## LaCrN2 (space group Cmce)
HSE results
calculated band gap: 0.0 eV

## AlAsS4 (space group I222)
r2SCAN+rVV10 results
bulk over shear modulus: 2.23
longitudinal sound speed: 3.23 km/s
transverse sound speed: 1.71 km/s
mean sound speed: 1.91 km/s
Debye temperature: 193 K
minimum lattice thermal conductivity: 0.43 W/(m K)

## Gd4Si5Zn3 (space group Pmm2, No. 25)
r²SCAN results
electrons per atom (filled shells, Gd 5d): 2.5
band centre from the Fermi level (filled shells, Gd 5d): -2.41 eV
electrons per atom (filled shells, Gd 4f): 7.0
band centre from the Fermi level (filled shells, Gd 4f): -5.35 eV
electrons per atom (filled shells, Zn 3d): 9.9
band centre from the Fermi level (filled shells, Zn 3d): -7.88 eV

## AlNb5Sb2 (space group I4/mcm, No. 140)
r²SCAN results
states at Fermi level with spin-orbit coupling: 0.46 per eV per atom

## CuIn2LaNi (space group P4/nmm, No. 129)
r²SCAN results
permittivity at 633 nm (ε1): -3.2
permittivity at 633 nm (ε2): 14

## BaMn2Se3 (space group Cmcm, No. 63)
r2SCAN+rVV10 shifted to the HSE06 gap results
refractive index at long wavelengths: 2.55
electronic permittivity: 6.50
refractive index at 589 nm: 2.78
birefringence at long wavelengths: 0.126
birefringence at 589 nm: 0.252
onset of direct absorption at 1 per μm: 2.43 eV

## Ge3InLa2Rh4 (space group P-4m2, No. 115)
r²SCAN results
volume: 19 Å³ per atom

## t-HfO2
r²SCAN results
field gradient Vzz (Hf): 15.5 ×10²¹ V/m²
field gradient's asymmetry (Hf): 0.00
quadrupole coupling size (Hf): 1264 MHz
highest NQR line (Hf): 271 MHz
field gradient Vzz (O): 0.86 ×10²¹ V/m²
field gradient's asymmetry (O): 0.23